Computed values

r2SCAN + harmonic transition-state theory gives a Si3≡Si• dangling bond near the HfO2/Si(001) interface (0.7 Å into the Si from interface 2, the lower (001) face of Si against HfO2, total charge -1, reaction: Si-H → H in one of that atom's back bonds) (remark: one path at one site in one model; a carrier stays in the bands, so the reacting atoms have another charge; only H's modes are counted; no tunnelling; the same calculation in HSE06 missed its lab check) a kinetic isotope effect on the forward rate, hydrogen over deuterium (at 125 °C) of 1.5, a kinetic isotope effect on the forward rate, hydrogen over deuterium (at 400 °C) of 1.4, a kinetic isotope effect on the reverse rate, hydrogen over deuterium (at 125 °C) of 1.5 and a kinetic isotope effect on the reverse rate, hydrogen over deuterium (at 400 °C) of 1.4.
r2SCAN + harmonic transition-state theory predicts that N_3≡Si• dangling bond near the interface of SiO2 on Si3N4 (6.8 Å into the amorphous Si3N4 from interface 1, total charge 0, reaction: Si-H → bare Si + H on a nearby anion) (remark: one path at one site in one model; only H's modes are counted, with one too many at the saddle; no tunnelling; not checked against measurements) has a kinetic isotope effect on the forward rate, hydrogen over deuterium (at 125 °C) of 0.9, a kinetic isotope effect on the forward rate, hydrogen over deuterium (at 400 °C) of 1.0, a kinetic isotope effect on the reverse rate, hydrogen over deuterium (at 125 °C) of 1.6 and a kinetic isotope effect on the reverse rate, hydrogen over deuterium (at 400 °C) of 1.3.
r2SCAN + harmonic transition-state theory gives a Si dangling bond (backed by three O) near the interface of SiO2 on Si0.5Ge0.5(001) strained to Si (3.6 Å into the amorphous SiO2 from interface 2, total charge 0, reaction: Si• + H2S → Si-SH + H) (remark: one path at one site in one model; an end point may not be fully relaxed; only H's modes are counted, with one too many at the saddle; no tunnelling; not checked against measurements) a kinetic isotope effect on the forward rate, hydrogen over deuterium (at 125 °C) of 2.8, a kinetic isotope effect on the forward rate, hydrogen over deuterium (at 400 °C) of 1.6, a kinetic isotope effect on the reverse rate, hydrogen over deuterium (at 125 °C) of 0.9 and a kinetic isotope effect on the reverse rate, hydrogen over deuterium (at 400 °C) of 1.0.